Relaxed structures from a DFT study of interstitial H near the interface of SiO2 on Si(111)

They can include metastable forms and reference structures, such as a clean host or a free molecule. Learned potentials proposed many of the starting structures, and made any amorphous part.

A periodic cell (H13O170Si364, net moment 1 μB), relaxed in HSE06:
547
Lattice="11.5491 13.3358 0 -11.5491 13.3358 0 -0.2515 0.7446 30.4363" pbc="T T T"
Si -2.005 3.617 0.561
Si -2.007 16.955 0.573
Si -0.11 0.281 0.704
Si 1.956 3.453 0.75
Si 0.024 6.9 0.733
Si 3.751 6.935 0.742
Si -5.949 10.335 0.694
Si -1.967 10.261 0.68
Si 1.848 10.278 0.735
Si 5.6 10.334 0.698
Si -3.947 13.542 0.66
Si 7.605 13.542 0.66
Si -0.11 13.621 0.703
Si 0.023 20.237 0.738
Si 3.753 20.268 0.742
Si -1.968 23.595 0.682
Si 1.848 23.613 0.737
Si -7.773 13.728 0.794
Si 3.774 13.73 0.793
Si 1.956 16.792 0.755
Si -5.874 16.935 0.836
Si 5.676 16.935 0.835
Si -3.933 6.855 0.856
Si -3.932 20.192 0.863
Si -0.088 2.505 1.447
Si -3.962 9.17 1.356
Si 7.587 9.17 1.362
Si -9.7 12.521 1.448
Si 1.848 12.522 1.447
Si -3.902 15.8 1.411
Si 7.65 15.8 1.406
Si 1.894 5.72 1.486
Si -1.939 5.8 1.482
Si -0.06 9.137 1.493
Si -7.798 9.153 1.527
Si 3.75 9.154 1.53
Si -5.879 12.523 1.512
Si -2.01 12.475 1.476
Si 5.67 12.525 1.51
Si 9.54 12.473 1.48
Si -0.088 15.844 1.452
Si -1.939 19.139 1.493
Si 1.895 19.059 1.489
Si -0.06 22.473 1.498
Si -5.889 19.155 1.586
Si 5.662 19.154 1.587
Si -7.729 15.839 1.762
Si 3.822 15.839 1.763
Si -0.077 2.489 3.823
Si -1.964 5.793 3.835
Si 1.87 5.772 3.848
Si -0.074 9.137 3.841
Si -3.934 9.155 3.756
Si 7.615 9.157 3.761
Si -9.703 12.495 3.82
Si -2.004 12.478 3.831
Si 1.846 12.496 3.818
Si 9.546 12.477 3.834
Si -3.904 15.805 3.796
Si -0.078 15.828 3.827
Si 7.646 15.803 3.792
Si -1.964 19.135 3.846
Si -0.074 22.474 3.847
Si -7.776 9.149 3.871
Si 3.773 9.149 3.872
Si -5.861 12.494 3.863
Si 5.688 12.494 3.863
Si 1.871 19.109 3.852
Si -5.867 19.155 3.916
Si 5.684 19.155 3.916
Si -7.759 15.821 4.05
Si 3.792 15.821 4.05
Si -3.908 4.693 4.6
Si -0.059 4.691 4.648
Si -2.014 8.031 4.586
Si 1.85 8.011 4.613
Si -5.836 8.056 4.635
Si 5.712 8.056 4.636
Si -7.788 11.38 4.638
Si -3.929 11.36 4.604
Si -0.073 11.37 4.607
Si 3.761 11.38 4.637
Si 7.62 11.362 4.607
Si -1.992 14.702 4.615
Si 9.557 14.701 4.615
Si -3.909 18.031 4.603
Si 1.85 21.349 4.616
Si -2.015 21.374 4.599
Si -0.073 24.706 4.612
Si 3.776 4.719 4.727
Si -9.724 14.696 4.665
Si -5.807 14.699 4.676
Si 1.827 14.697 4.663
Si 5.745 14.698 4.676
Si -0.058 18.03 4.653
Si 3.779 18.055 4.728
Si -3.909 4.699 6.958
Si -0.063 4.695 6.995
Si -5.836 8.049 6.989
Si -2.004 8.023 6.953
Si 1.853 8.021 6.966
Si 5.712 8.049 6.991
Si -7.78 11.373 6.997
Si -3.92 11.355 6.964
Si -0.078 11.366 6.964
Si 3.768 11.373 6.995
Si 7.629 11.358 6.968
Si -9.716 14.69 7.019
Si -5.822 14.693 7.017
Si -1.996 14.7 6.975
Si 1.834 14.692 7.017
Si 5.728 14.692 7.017
Si 9.554 14.7 6.975
Si -3.91 18.039 6.961
Si -0.063 18.035 6.999
Si -2.005 21.372 6.97
Si 1.854 21.359 6.969
Si -0.077 24.704 6.969
Si 3.778 4.71 7.051
Si 3.781 18.046 7.052
Si -1.995 10.24 7.743
Si 1.838 10.244 7.747
Si -0.091 0.242 7.789
Si -1.995 3.588 7.754
Si 1.851 3.583 7.791
Si -3.921 6.919 7.767
Si -0.071 6.924 7.756
Si 3.784 6.939 7.778
Si -5.846 10.267 7.775
Si 5.703 10.268 7.774
Si -7.769 13.595 7.788
Si -3.905 13.571 7.769
Si -0.089 13.577 7.784
Si 3.781 13.595 7.785
Si 7.645 13.572 7.773
Si -5.825 16.928 7.76
Si -1.995 16.925 7.753
Si 1.852 16.922 7.789
Si 5.727 16.925 7.762
Si -3.922 20.259 7.773
Si -0.071 20.265 7.76
Si 3.784 20.275 7.777
Si -1.995 23.592 7.767
Si 1.839 23.581 7.752
Si -1.994 3.594 10.102
Si 1.855 3.584 10.136
Si -3.923 6.92 10.132
Si -0.056 6.921 10.116
Si 3.785 6.925 10.123
Si -1.991 10.233 10.099
Si 1.831 10.235 10.1
Si -5.844 10.262 10.132
Si 5.706 10.265 10.129
Si -3.911 13.566 10.116
Si -0.096 13.571 10.138
Si 3.779 13.594 10.149
Si 7.635 13.572 10.122
Si 11.454 13.576 10.145
Si -5.818 16.926 10.101
Si -1.995 16.93 10.101
Si 1.855 16.926 10.132
Si 5.733 16.922 10.104
Si -3.923 20.262 10.138
Si -0.059 20.267 10.119
Si 3.784 20.263 10.122
Si -1.992 23.596 10.133
Si 1.832 23.574 10.105
Si -7.768 13.594 10.152
Si -0.085 2.476 10.888
Si -1.98 5.819 10.885
Si 1.871 5.806 10.914
Si -7.782 9.15 10.881
Si -3.913 9.149 10.908
Si -0.084 9.127 10.936
Si 3.769 9.151 10.875
Si -2.015 12.435 10.917
Si -9.707 12.455 10.884
Si -5.835 12.48 10.93
Si 1.841 12.452 10.876
Si 5.711 12.48 10.931
Si -7.743 15.843 10.891
Si -3.903 15.794 10.875
Si -0.082 15.813 10.879
Si 3.803 15.843 10.888
Si 7.65 15.795 10.885
Si -5.851 19.134 10.912
Si 1.867 19.15 10.913
Si 5.696 19.131 10.906
Si -1.981 19.157 10.883
Si -3.913 22.494 10.916
Si -0.083 22.473 10.947
Si 9.532 12.472 10.963
Si -0.079 2.481 13.23
Si -1.963 5.827 13.232
Si 3.763 9.148 13.212
Si -9.716 12.44 13.228
Si 1.833 12.432 13.218
Si -3.898 15.801 13.219
Si -0.069 15.825 13.219
Si 7.664 15.792 13.232
Si -7.729 15.873 13.238
Si 3.818 15.873 13.234
Si -1.962 19.171 13.229
Si 3.757 22.482 13.22
Si 1.887 5.805 13.276
Si -0.097 9.122 13.313
Si -3.911 9.156 13.268
Si -2.044 12.45 13.278
Si -5.838 12.482 13.293
Si 5.707 12.485 13.294
Si 9.506 12.482 13.335
Si -5.856 19.123 13.273
Si 5.689 19.121 13.264
Si 1.88 19.151 13.276
Si -3.91 22.5 13.276
Si -0.097 22.466 13.324
Si -9.659 14.702 13.84
Si 1.89 14.695 13.831
Si -3.881 4.69 13.931
Si -5.856 8.033 13.936
Si 5.696 8.04 13.941
Si -3.874 18.032 13.932
Si -0.048 4.698 14.023
Si 1.871 8.024 14.045
Si -7.775 11.355 14.012
Si 3.772 11.353 14.014
Si -5.829 14.735 14.024
Si -1.975 14.683 13.995
Si 5.72 14.736 14.02
Si -0.052 18.045 14.023
Si -2.035 8.008 14.129
Si -0.116 11.363 14.053
Si 9.575 14.72 14.114
Si -2.034 21.35 14.128
Si 1.863 21.368 14.07
Si -0.115 24.706 14.07
Si -3.953 11.344 14.168
Si 7.591 11.353 14.18
Si -7.767 18.054 14.197
Si 3.771 18.059 14.183
Si -9.615 14.678 16.123
Si 1.933 14.677 16.111
Si -5.88 8.001 16.249
Si -3.874 18.048 16.244
Si 7.695 17.987 16.244
Si 5.673 8.064 16.256
Si -1.943 14.222 16.258
Si -0.011 4.706 16.369
Si 1.895 7.997 16.397
Si -7.795 11.347 16.352
Si -0.152 11.299 16.408
Si 3.733 11.345 16.357
Si 5.717 14.747 16.363
Si -5.82 14.752 16.369
Si 0.024 18.101 16.367
Si 1.872 21.394 16.431
Si -0.174 24.703 16.427
Si -2.074 7.935 16.526
Si 9.605 14.746 16.505
Si -2.076 21.295 16.522
Si -4.027 11.258 16.583
Si 7.543 11.335 16.597
Si 3.769 18.063 16.63
Si -7.75 18.053 16.651
Si 0.132 13.529 17.044
Si -7.739 13.586 17.023
Si 3.8 13.584 17.021
Si -4.104 6.781 17.149
Si 1.789 10.226 17.074
Si -3.982 13.534 17.13
Si -11.479 13.628 17.059
Si 1.817 16.779 17.146
Si -4.116 20.171 17.148
Si 1.785 23.643 17.092
Si 1.828 3.448 17.154
Si -1.926 3.68 17.235
Si -0.035 6.92 17.17
Si -6.003 10.109 17.248
Si 7.612 13.642 17.164
H -1.981 15.79 17.246
Si -5.708 16.978 17.195
Si 5.802 16.977 17.157
Si -0.046 20.299 17.221
Si 3.864 7.04 17.314
Si -2.059 10.152 17.305
Si 5.55 10.172 17.268
Si 3.835 20.38 17.32
Si -2.064 23.51 17.3
Si -1.92 17.324 17.354
H -7.798 13.612 18.503
H 3.735 13.619 18.5
O -11.014 13.801 18.64
O 0.512 13.81 18.629
O 1.524 2.996 18.728
O -4.645 6.467 18.7
O 1.667 10.297 18.704
O -4.067 13.854 18.741
O 1.524 16.332 18.72
O -4.636 19.838 18.703
O 1.713 23.726 18.725
O 7.421 13.85 18.788
O -5.333 17.24 18.794
O 6.14 17.215 18.764
O -1.815 3.926 18.871
O 4.136 7.463 18.91
O -6.281 9.835 18.87
O 5.239 9.868 18.881
O -1.742 17.627 18.949
O 4.125 20.789 18.919
O -2.021 23.284 18.945
O -2.009 9.967 18.955
Si 0.172 6.841 19.503
Si -10.361 14.973 19.547
Si 1.177 14.976 19.536
Si 6.562 18.513 19.648
Si 0.157 20.269 19.577
Si -4.973 18.564 19.673
H 1.214 5.863 19.889
Si -6.99 8.736 19.852
Si 4.539 8.749 19.853
H 1.166 19.252 19.946
O -1.292 6.292 20.034
O 0.606 8.305 20.108
Si 1.618 9.582 20.14
O -3.583 11.686 20.099
O 7.998 11.683 20.11
Si -3.519 13.293 20.136
O 0.652 21.731 20.111
Si -2.022 4.842 20.203
Si 8.024 13.289 20.159
O -1.294 19.849 20.249
Si 1.672 22.993 20.152
O 9.528 13.821 20.344
O -9.021 14.432 20.267
O 2.509 14.426 20.265
Si -2.022 18.393 20.346
Si -2.646 10.402 20.375
O -2.013 13.8 20.351
Si -2.631 23.721 20.375
O -3.615 4.921 20.456
O 3.143 9.213 20.526
O -3.622 18.385 20.541
O 3.186 22.588 20.529
O 0.121 1.915 20.72
O 0.103 15.275 20.698
O -6.245 18.737 20.673
O 5.316 18.712 20.676
O -5.993 8.492 21.127
O 5.54 8.517 21.128
O -3.544 9.256 21.064
O -3.548 22.594 21.072
O 1.112 10.692 21.189
O 1.172 24.083 21.223
O -4.378 13.849 21.346
O -1.492 10.762 21.423
O 7.181 13.81 21.396
Si -0.923 14.266 21.434
Si 10.622 14.254 21.439
O -1.447 24.047 21.399
O -1.405 4.185 21.522
O -6.802 14.737 21.544
O 4.747 14.719 21.534
O -1.409 17.622 21.602
Si -8.397 14.805 21.699
Si 3.151 14.799 21.691
Si -0.112 11.328 22.008
O -0.159 12.943 21.953
Si -0.099 24.653 22.017
O -0.186 26.262 21.966
Si -4.824 9.163 22.051
Si 6.718 9.174 22.054
O -8.847 16.301 22.134
O 2.707 16.297 22.124
Si -6.377 18.862 22.284
Si 5.187 18.854 22.284
Si -5.524 14.231 22.372
Si 6.015 14.22 22.387
O 1.365 6.828 22.599
O -5.237 10.622 22.612
O 6.309 10.636 22.614
O 9.996 15.145 22.642
O -1.562 15.174 22.619
O 1.387 20.197 22.601
O -4.915 6.095 22.685
O -4.938 19.448 22.695
O 3.919 6.451 22.759
O -8.912 13.782 22.85
O 2.638 13.781 22.848
O 3.938 19.789 22.757
Si -1.124 3.366 22.869
Si -1.122 16.722 22.897
H 0.589 7.243 22.975
H 0.615 20.614 22.985
O -6.443 17.452 23.071
O 5.106 17.453 23.085
O 0.415 3.431 23.254
O -5.946 12.985 23.275
O 5.577 12.988 23.302
O 0.422 16.749 23.26
O -4.433 8.404 23.446
O -4.956 15.358 23.361
O 6.582 15.355 23.366
Si 1.979 3.394 23.524
O 0.031 10.855 23.531
Si 1.989 16.729 23.516
O -4.442 21.75 23.451
O 0.023 24.171 23.539
Si 2.534 6.35 23.613
Si 2.551 19.694 23.61
Si -5.503 11.575 23.882
Si 6.038 11.577 23.892
Si -4.525 6.896 24.016
Si -4.535 20.242 24.023
O -1.86 4.036 24.122
O 2.434 4.815 24.07
Si -5.565 16.618 24.137
Si 5.985 16.617 24.147
O 2.435 18.157 24.051
O -1.845 17.354 24.178
Si -9.284 14.049 24.411
Si 2.273 14.054 24.41
O -3.133 6.332 24.644
O -3.14 19.668 24.641
O -10.799 13.605 24.685
O 0.755 13.623 24.688
O -9.206 15.638 24.657
O 2.366 15.643 24.65
O -6.73 11.072 24.795
O 4.817 11.061 24.806
O -4.334 17.403 24.793
O 7.22 17.397 24.802
O -4.217 11.759 24.862
O 7.329 11.76 24.867
H -1.689 13.125 24.883
H 9.856 13.105 24.889
O 2.359 7.155 25.015
Si 0.718 10.594 24.955
O 2.298 10.888 24.96
O 2.374 20.482 25.022
Si 0.722 23.918 24.959
O 2.301 24.22 24.955
Si -2.912 4.766 25.07
Si -2.921 18.106 25.085
O -5.759 19.985 25.071
O 5.796 19.972 25.061
O 0.576 9.034 25.293
O 0.586 22.357 25.294
O -8.243 13.256 25.354
O 3.308 13.256 25.355
O -6.526 16.188 25.359
O 5.028 16.189 25.373
Si -8.002 11.673 25.583
Si 3.545 11.673 25.589
Si -0.438 13.079 25.636
Si -0.44 26.399 25.639
O -0.001 11.559 26.031
O 0.003 24.881 26.037
Si 1.458 7.946 26.095
Si 1.468 21.273 26.1
Si -4.016 11.98 26.456
Si 7.531 11.981 26.46
O -2.461 4.644 26.618
O -2.493 17.992 26.639
Si -5.83 19.614 26.649
Si 5.727 19.615 26.643
O -2.617 11.304 26.909
O 8.932 11.305 26.913
O -4.039 13.544 26.85
O 7.506 13.545 26.851
Si -6.467 16.591 26.923
Si 5.088 16.596 26.935
O 0.331 7.141 26.958
O -0.586 13.97 26.962
O 10.965 13.957 26.963
O -5.771 18.05 27.024
O 5.79 18.053 27.032
O 0.337 20.472 26.964
O -4.518 7.034 27.174
O 2.456 8.592 27.195
O -7.786 11.455 27.174
O 3.761 11.46 27.181
O -4.522 20.36 27.186
O 2.462 21.925 27.199
O 4.35 6.805 27.286
O -5.19 11.256 27.263
O 6.358 11.256 27.269
O 4.358 20.143 27.279
O -7.919 16.648 27.599
O 3.635 16.659 27.608
O -5.632 15.473 27.719
O 5.919 15.477 27.734
O -0.616 3.145 27.802
O -0.926 9.378 27.8
O -3.066 15.744 27.825
O 8.486 15.744 27.812
O -0.625 16.494 27.801
O -0.925 22.711 27.798
Si -2.127 3.704 27.895
O -9.982 15.108 27.938
O 1.563 15.127 27.93
Si -2.139 17.046 27.906
Si 3.747 8.09 28.03
O -6.67 9.235 28.029
O 4.875 9.235 28.025
Si -6.537 10.839 28.005
Si 5.01 10.838 28.007
Si -4.253 14.689 27.968
Si 7.299 14.691 27.969
Si 3.754 21.423 28.031
Si -0.03 1.656 28.053
O -2.085 7.056 28.095
Si -0.649 7.792 28.078
Si -2.244 10.276 28.097
Si -0.033 15.007 28.051
O -2.083 20.39 28.095
Si -0.646 21.126 28.08
Si -2.244 23.609 28.097
Si -3.58 7.633 28.304
O -3.482 9.242 28.258
Si -3.578 20.965 28.307
O -3.483 22.573 28.253
Si -8.859 15.969 28.709
Si 2.689 15.978 28.71
O -2.321 4.422 29.338
O -2.327 17.761 29.35
O -0.459 1.083 29.499
O 0.003 7.616 29.537
O 3.374 7.7 29.538
O -2.08 11.1 29.472
O 5.068 11.346 29.528
O -6.481 11.35 29.525
O -4.252 14.078 29.459
O 7.311 14.078 29.459
O -0.455 14.432 29.498
O 0.001 20.953 29.541
O 3.382 21.026 29.538
O -2.081 24.429 29.474
O 1.993 3.812 29.594
O -8.037 14.912 29.632
O 3.504 14.914 29.631
O 1.991 17.155 29.598
O -4.264 7.228 29.691
H 1.616 10.982 29.681
O -4.256 20.565 29.698
H 1.612 24.317 29.682
H -6.282 17.693 29.792
H 5.266 17.694 29.792
